| Crystal | Space group | Case | Method | Result |
|---|---|---|---|---|
| molybdenum | No. 229 | (110)-oriented surface, d_slab = 17.9 Å | PBE | average distance from each atom to its closest neighbor 2.695 Å; vertical distance between the film's topmost and bottommost nuclei 15.47 Å; minimum atomic pair distance r_min 2.652 Å |
| TiMoSi4 | F222 | (110) surface, 8.0 Å film | LDA | work function 4.48 eV |
| In2Al3GaN6 | P1 | - | PBEsol | mean electronic dielectric constant ε_∞ 5.764; n_∞ (orientational average) 2.401 |
| titanium molybdenum silicide Ti3MoSi4 | No. 6 | Sn-for-Si substitution (site 4 of 4), x_Sn = 25% | PBEsol | a-axis length 5.041 Å; b-axis lattice constant 3.711 Å; c-axis length 6.698 Å; ⟨d_NN⟩ (dopant site, 9-fold coordination) 2.736 Å; relative change in volume per atom 9.609 % |